Crystal & Symmetry & Functional & Result \\
\hline
V$_2$OF$_5$ & P1 & r2SCAN+U & shortest V–O distance 1.64 Å; shortest V–F distance 1.90 Å \\
NdGeBO$_5$ & P2$_1$/c & r²SCAN & shortest B–O distance 1.40 Å; shortest Ge–O distance 1.72 Å; shortest Nd–O distance 2.35 Å \\
C5H5ClN2 & P21/c & r2SCAN+rVV10 & shortest H–N distance 1.01 Å; shortest C–H distance 1.08 Å; shortest C–N distance 1.34 Å; closest C–C contact distance 1.37 Å; shortest C–Cl distance 1.73 Å \\
MgPt$_2$Al & Fm-3m & r²SCAN & shortest Mg–Pt distance 2.68 Å; shortest Pt–Al distance 2.68 Å \\
MgAm$_2$(BO$_3$)$_2$ & C2/m & r²SCAN & shortest B–O distance 1.37 Å; shortest Mg–O distance 2.07 Å; shortest Am–O distance 2.60 Å \\
YFeGa5 & P4/mmm & r²SCAN & shortest Fe–Ga distance 2.48 Å; shortest Y–Ga distance 2.99 Å \\
Ca$_4$Mg$_3$In & R-3m & r²SCAN & shortest Ca–In distance 3.33 Å; shortest Ca–Mg distance 3.34 Å \\
Rb3NaNi2Cl9 & P-3m1 & r2SCAN+U+rVV10 & shortest Ni–Cl distance 2.31 Å; shortest Na–Cl distance 2.65 Å; shortest Rb–Cl distance 3.44 Å \\
RbCuSbCl$_5$ & C2/c & r2SCAN+rVV10 & shortest Cu–Cl distance 2.28 Å; shortest Sb–Cl distance 2.63 Å; shortest Rb–Cl distance 3.21 Å \\
Li7Mg & Fm-3m & r²SCAN & closest Li–Li contact distance 3.08 Å; shortest Li–Mg distance 3.08 Å \\
Na$_2$PtPaO$_6$ & R-3 & r²SCAN & shortest Pt–O distance 1.96 Å; shortest Pa–O distance 2.15 Å; shortest Na–O distance 2.40 Å \\
CaUI$_6$ & C2/c & r2SCAN+rVV10 & shortest U–I distance 3.01 Å; shortest Ca–I distance 3.11 Å \\
Na$_4$MnCl$_6$F & I-4m2 & r2SCAN+U+rVV10 & shortest Na–F distance 2.14 Å; shortest Mn–Cl distance 2.29 Å \\
SrNiCu3 & Cmcm & r²SCAN & closest Cu–Cu contact distance 2.39 Å; closest Ni–Ni contact distance 2.39 Å; shortest Sr–Cu distance 3.01 Å \\
Eu$_3$V$_2$O$_8$ & C2 & r²SCAN & shortest V–O distance 1.71 Å; shortest Eu–O distance 2.37 Å \\
Sc2Rh4ZnIn & R-3m & r²SCAN & shortest Sc–Rh distance 2.63 Å; shortest Rh–Zn distance 2.68 Å; shortest Rh–In distance 2.74 Å \\